Calculated properties

The (001) surface of Zr3Fe (C2/m) (ending in Zr over Fe) was studied in r2SCAN, where its average surface stress (fxx + fyy)/2 (positive in tension) equals 1.1 N/m.
Within r2SCAN, the theta-copper dialuminide (101) surface (top layer Al, then Cu) is found to have an average surface stress (fxx + fyy)/2 (positive in tension) of 1.2 N/m.
Within r2SCAN, the ordered Ta₀.₂Nb₀.₈C (001) surface (Immm, No. 71) (top layer half a layer of TaC, then NbC) is found to have an average surface stress (fxx + fyy)/2 (positive in tension) of 2.2 N/m.
The (100) surface of CoIrP (F-43m) (ending in half a plane of P over CoIr) was studied in r2SCAN, where its average surface stress (fxx + fyy)/2 (positive in tension) equals 1.7 N/m.
Within r2SCAN, the Hg₇K₂ (0001) surface (P-3m1, No. 164) (top layer half a layer of Hg, then K) is found to have an average surface stress (fxx + fyy)/2 (positive in tension) of 0.3 N/m.
Within r2SCAN, the Ag₂NdGe₂ (103) surface (I4/mmm, No. 139) (top layer Ag, then Ge) is found to have an average surface stress (fxx + fyy)/2 (positive in tension) of 1.0 N/m.
Within r2SCAN, the (001) surface of EuBi2O4Br (P4/mmm) (ending in half a plane of Br over Bi) is found to have an average surface stress (fxx + fyy)/2 (positive in tension) of 0.3 N/m.
the Al₂Ba₃P₄ (001) surface (Pnma, No. 62) (top layer P, then 2 Al) was studied in r²SCAN+rVV10, where its average surface stress (fxx + fyy)/2 (positive in tension) equals -0.3 N/m.
Within r2SCAN, the (011) surface of Ho6Ni2Sn (Immm) (ending in half a plane of Sn over Ho) is found to have an average surface stress (fxx + fyy)/2 (positive in tension) of 1.1 N/m.
Within r2SCAN, the (010) surface of Ca4MgRh (C2/c) (ending in 2 Ca over Mg) is found to have an average surface stress (fxx + fyy)/2 (positive in tension) of -0.1 N/m.
the Al₂Pd₅Y (101) surface (I4/mmm, No. 139) (top layer half a layer of Pd, then Pd and Al) was studied in r2SCAN, where its average surface stress (fxx + fyy)/2 (positive in tension) equals 1.4 N/m.
the Heusler MnNi₂Ge (100) surface (Fm-3m, No. 225) (top layer half a layer of Ni, then MnGe) was studied in r2SCAN, where its average surface stress (fxx + fyy)/2 (positive in tension) equals 1.1 N/m.
The (111) surface of Cs2AgSbCl6 double perovskite (Fm-3m) (ending in half a plane of Ag over CsCl3) was studied in r²SCAN+rVV10, where its average surface stress (fxx + fyy)/2 (positive in tension) equals 0.1 N/m.
The (010) surface of BaPtAs2 (Cmcm) (ending in As over Ba) was studied in r2SCAN, where its average surface stress (fxx + fyy)/2 (positive in tension) equals 0.7 N/m.
Within r2SCAN, the GaZrPd₂ (110) surface (Fm-3m, No. 225) (top layer GaZrPd2, then GaZrPd2) is found to have an average surface stress (fxx + fyy)/2 (positive in tension) of 3.1 N/m.
the Al₄AuSrGe₂ (10-14) surface (R-3m, No. 166) (top layer Al, then Al and Ge) was studied in r2SCAN, where its average surface stress (fxx + fyy)/2 (positive in tension) equals 0.6 N/m.
Within r2SCAN, the (210) surface of Yb2Ge (Pnma) (ending in Ge over Yb) is found to have an average surface stress (fxx + fyy)/2 (positive in tension) of 0.6 N/m.
Within r2SCAN, the (110) surface of Ba2(O2)F2 (C2/m) (ending in BaF over O) is found to have an average surface stress (fxx + fyy)/2 (positive in tension) of 0.2 N/m.
Within r2SCAN, the iron ditelluride (111) surface (Pa-3, No. 205) (top layer 3 Te, then Te) is found to have an average surface stress (fxx + fyy)/2 (positive in tension) of 1.0 N/m.
Within r2SCAN, the (110) surface of Sr8Al7 (P213) (ending in Sr over Sr (out of SrAl), Sr, Al (out of SrAl) and 2 Al) is found to have an average surface stress (fxx + fyy)/2 (positive in tension) of 0.2 N/m.
Within r2SCAN, the B2 ZnMn (111) surface (Pm-3m, No. 221) (top layer half a layer of Zn, then Mn) is found to have an average surface stress (fxx + fyy)/2 (positive in tension) of 0.5 N/m.
Within r2SCAN, the CoZr₃ (010) surface (Cmcm, No. 63) (top layer Zr, then 2 Zr) is found to have an average surface stress (fxx + fyy)/2 (positive in tension) of 0.1 N/m.
the hexagonal perovskite barium nickel trioxide (20-21) surface (top layer half a layer of Ni, then O) was studied in r²SCAN+U, where its average surface stress (fxx + fyy)/2 (positive in tension) equals 1.0 N/m.
Within r2SCAN, the Ruddlesden-Popper distrontium iridium tetroxide (001) surface (top layer O, then Sr) is found to have an average surface stress (fxx + fyy)/2 (positive in tension) of 1.8 N/m.